{"formula": "CuAl8", "sg": "#139", "xc": "HISS", "calculated bandgap [eV]": 0.0}
{"formula": "WC (tungsten monocarbide)", "sg": "#225", "xc": "SevenNet-l3i5 (machine-learned potential)", "remark": "without LO-TO splitting", "highest optical phonon frequency at Γ [cm^-1]": 148}
{"formula": "Hf5Cd3", "sg": "#123", "xc": "PBEsol", "formation enthalpy [eV atom⁻¹]": -0.1}
{"formula": "Cs2InCl5", "sg": "#123", "case": "under uniaxial strain of +1% in the [100] direction, other dimensions fixed", "xc": "HSE06", "calculated Eg^dir [eV]": 4.417, "energy relative to the unstrained structure [meV/atom]": 0.199, "σ_uniaxial (tensile > 0) [GPa]": 0.165}
{"formula": "alpha-mercury(II) sulfide", "case": "external pressure of 1.5 GPa", "measured": "HgS (β, F-43m) at ambient pressure: electron mass 0.028 m_e", "xc": "LDA", "conduction-band effective mass [m_0]": 0.33}
{"formula": "SrHOBr", "sg": "#12", "xc": "PBEsol", "mean atomic volume [Å^3/atom]": 20}
{"formula": "YAuO2", "sg": "#194", "case": "ε_biax = +1% in the (0001) plane", "xc": "PBEsol", "lattice parameter a [Å]": 3.569, "length of lattice vector c [Å]": 11.88, "crystal density [g/cm^3]": 8.058, "mean NN distance [Å]": 2.072, "distance from gold to the closest atom in its first coordination shell [Å]": 2.004, "longest Au bond length in the first coordination shell [Å]": 2.004}
{"formula": "In5AsSb4", "sg": "#82", "xc": "HSE12", "calculated bandgap [eV]": 0.5}